{"compound": "hexagonal InZnZr₄C₂", "space_group": "P-6m2", "system": "(11-20)-oriented surface, 8.3 Å thick layer", "method": "r2SCAN+D3(BJ)", "surface energy per unit area [J/m²]": 2.1}
{"compound": "TaPt", "space_group": "P4/mmm", "system": "(101) surface, 4.6 Å film", "method": "LDA", "remark": "doubtful: it includes the strain energy of another functional's geometry", "surface energy per unit area [J/m²]": 2.5}